First-principles data

Al2GeS [I-42d] by r2SCAN → mean atomic volume 21.9 Å^3/atom
ReBr2Cl2 [P2/m] by HSE06+D3 → mean atomic volume 24.2 Å^3/atom
YMnGeO5 [C2/c] by r2SCAN → mean atomic volume 11.9 Å^3/atom
strontium yttrium oxide (SrYO2) [Fd-3m] by r2SCAN → mean atomic volume 15.2 Å^3/atom